| Compound | Case | Method | Remark | Solution energy relative to an isolated Ni atom [eV] |
|---|---|---|---|---|
| an extra Ni atom in amorphous SiOₓ with x = 1.75 | charge -1, Fermi level at mid-gap, mean over cells' lowest sites | HSE06 on r2SCAN geometries | not checked against measurements; the glass is a bond-switching model | 0.10 |